Calculated properties

compound & symmetry & system & functional & remark & DOS near E$_{F}$ (about ±0.4 eV) [states/eV per atom] \\
\hline
AgGa$_{7}$ & Fm-3m, cubic & neutral H interstitial, 32-atom cell & DFT (LDA) & doubtful & 0.397 \\